Calculated properties

## amorphous Al2O3 with 7.2 OH per nm², surface O atom (bonded to 3 Al; accepting an H bond from O; 2.9 Å below the adsorbate-free surface's top heavy atom) beside the adsorbed product of the step O-H* + TiCl4 → O-TiCl3* + HCl, coverage 0.90 per nm²
r2SCAN ΔSCF on r2SCAN+rVV10 geometries results
remark: its lab check passed, but had no case like this; one small patch, and a learned potential made the glass; the surface is metastable, as it has a lower form; the product may have lower forms
binding energy Eb of the oxygen 1s level with respect to the vacuum level of the surface without adsorbates (calibrated to one measured line): 535.98 eV
O 1s BE shift from the substrate signal: -0.05 eV
O 1s CLS in the initial-state approximation, relative to the substrate peak: -0.08 eV
final-state term of ΔEB(O 1s) relative to the substrate peak: 0.03 eV

## β-Si3N4(0001) with 6.0 NH2 and 6.0 NH per nm², O atom (in a molecule with no bond to the surface; bonded to C and Si; one of 4 alike) of intact adsorbed Si(OEt)4, coverage 0.67 per nm²
PBEsol ΔSCF on r2SCAN+rVV10 geometries results
remark: its lab check passed, but had no case like this
binding energy Eb of the oxygen 1s level with respect to the vacuum level of the surface without adsorbates (calibrated to one measured line): 537.11 eV

## amorphous SiO2 surface with OH at an areal density of 4.1 nm⁻², O atom (in C3H9OSi; bonded to C and Si; accepting an H bond from O) of the adsorbed product of the step O-H* + SiHMe(OEt)2 → O-SiHMe(OEt)* + EtOH, coverage 0.69 × 10¹⁴ cm⁻²
PBEsol ΔSCF on r2SCAN+rVV10 geometries results
remark: its lab check passed, but had no case like this; one small patch, and a learned potential made the glass; the surface is metastable, as it has a lower form; the product may have lower forms
binding energy Eb of the oxygen 1s level with respect to the vacuum level of the surface without adsorbates (calibrated to one measured line): 538.17 eV
O 1s BE shift from the substrate signal: 0.01 eV

## OH-terminated m-HfO2(001) (7.6 bridging OH nm⁻²), O atom (in C5HF6O2; bonded to C, and to Hf of the surface) of reacted hexafluoroacetylacetone (enol) (split into C5HF6O2 (on Hf) and H (on O)), coverage 0.95 × 10¹⁴ cm⁻²
HSE06 ΔSCF on r2SCAN+rVV10 geometries results
remark: its lab check passed, but had no case like this; other products may be lower
binding energy Eb of the oxygen 1s level with respect to the vacuum level of the surface without adsorbates (calibrated to one measured line): 536.97 eV
O 1s BE shift from the substrate signal: 1.66 eV

## hydroxyl-terminated wurtzite ZnO(0001) with bridging OH at a surface density of 5.6 nm⁻², surface O atom (bonded to H and 2 Zn; accepting an H bond from O; 0.2 Å above the adsorbate-free surface's top heavy atom; one of 2 alike) beside intact adsorbed SiMe2(NMe2)2, coverage 0.92 × 10¹⁴ cm⁻²
PBEsol ΔSCF on r2SCAN+rVV10 geometries results
remark: its lab check passed, but had no case like this; the slab has an unscreened polarization field; the slab's own field lowers the top's lines by roughly 0.2 eV against the substrate's; a bond of the surface opens
binding energy Eb of the oxygen 1s level with respect to the vacuum level of the surface without adsorbates (calibrated to one measured line): 534.46 eV
O 1s BE shift from the substrate signal: 0.94 eV

## OH-terminated m-ZrO2(-111) (4.5 bridging OH nm⁻²), surface O atom (bonded to 3 Zr, and to C of the adsorbate; 1.2 Å below the adsorbate-free surface's top heavy atom) beside intact adsorbed CO2, coverage 0.75 × 10¹⁴ cm⁻²
PBEsol ΔSCF on r2SCAN+rVV10 geometries results
remark: its lab check passed, but had no case like this; a bond of the surface opens
binding energy Eb of the oxygen 1s level with respect to the vacuum level of the surface without adsorbates (calibrated to one measured line): 536.82 eV
O 1s BE shift from the substrate signal: 1.99 eV